formula	space group	functional	result
TaPd2Al	Cmmm	HSE	density of states N(E) averaged over approximately EF ± 0.4 eV 0.473 states/eV per atom; maximum zone-centre vibrational frequency of the computational cell 326.3 1/cm
Hf4RhCu	P4/mmm	r²SCAN	E_form -0.39 eV per atom
LiSrCuCl5F	P1	SevenNet-0 (machine-learned potential)	incompressibility 24 GPa
Ca2In2S5	P-3m1	LDA	average volume per atom 23.7 A^3/atom